DFT results

Formula, Symmetry, Case, Method, Remark, Result
Li₈Mg₃Zn₃S₁₀, Pmm2, P_S center, "the study of a defect (r2SCAN, along one configuration coordinate)", -, total Huang-Rhys (HR) factor of the defect centre 13.7
K₅Mo₄SbO₁₆, P1̄, "neutral V_O center, O-rich conditions", r²SCAN, -, defect formation energy 4.3 eV
LuNi₄Ag, F4̄3m, -, r²SCAN, -, V/N 13 Å3/atom
VSbO5, P21, -, r2SCAN+U+rVV10, -, total magnetic moment per atom 0.0 Bohr magnetons per atom
Sr3Ga2O6, I4/mmm, (001) surface, the study of adsorption in HSE06+D4 (starting from r2SCAN's structures), at this coverage, ΔE_ads of H (HSE06-D4) 0.93 eV
Ta₆B₄C₅, C2/m, rich: C, r²SCAN, -, "γ (most stable face and termination, C-rich limit) 1.57 J m-2; Φ (lowest-energy face, lowest-energy termination, C-rich limit) 6.14 eV"
Li₂ThPt₃, P6/mmm, -, r²SCAN, -, K0 139 GPa
Ru₂MnGe, Fm3̄m, -, r²SCAN, -, E_f -0.4 eV per atom